[r2SCAN on r2SCAN+rVV10 geometries] bare Pd(111), surface Pd atom (bonded to 9 Pd, and to F of the adsorbate; level with the adsorbate-free surface's top heavy atom; one of 3 alike) beside reacted NF3 (split into F2N (on Pd) and F (on Pd)), coverage 0.95 per nm² (remark: other products may be lower): Bader charge of Pd (ground state) = 0.16 e, Bader charge of Pd (with the core hole, counting its charge) = 0.30 e, range of the initial-state Pd 3d5/2 shifts over the like atoms (highest less lowest) = 0.10 eV